Computed values

Ga6ZnSr5S15 [Ama2] / r2SCAN / E_form: -1.48 eV/atom
CuNi2Fe [P4/mmm] / r2SCAN / free-carrier plasma energy without interband screening: 6.74 eV / minimum unscreened plasma energy over polarizations: 6.11 eV / lowest plasmon energy: 11.46 eV / quasi-static Q_LSPR (−ε_1/ε_2) at 633 nm: 0.26 / α_s (opaque sample): 32 % / VLT (10 nm film): 18 %
Pt2Ni7Ca3 [R-3m] / r2SCAN / average volume of calcium atoms by Bader partitioning: 12.5 Å³ / average volume of nickel atoms by Bader partitioning: 15.1 Å³ / average volume of platinum atoms by Bader partitioning: 19.4 Å³
BiPdBaSb [Cmcm] / r2SCAN+rVV10 / n(Ba 5p) per atom summed over filled states: 6.0 / occupied Ba 5p band center relative to the Fermi level: -13.91 eV / n(Pd 4d) per atom summed over filled states: 9.4 / occupied Pd 4d band center relative to the Fermi level: -3.17 eV / n(Bi 6s) per atom summed over filled states: 1.8 / occupied Bi 6s band center relative to the Fermi level: -11.07 eV
MnCo5Se8 [F-43m] / r2SCAN / m_e*: 0.99 mₑ
C24H28N2O6 [P-1] / r2SCAN with spin–orbit coupling / band gap E_g including spin-orbit coupling (r2SCAN): 2.74 eV
Hf2CeN4 [Cmcm] / HSE06 / theoretical lowest direct bandgap: 0.97 eV / theoretical band gap with SOC: 0.45 eV / theoretical minimum vertical band gap in the presence of SOC: 0.97 eV
C7H12N4O3S [P21] / r2SCAN+rVV10 shifted to the HSE06 gap / zero-frequency electronic refractive index: 1.75 / electronic part of the relative permittivity (ε_el): 3.06 / n(589 nm): 1.79 / birefringence Δn at long wavelengths: 0.200 / birefringence Δn at 589 nm: 0.244 / Abbe's number: 23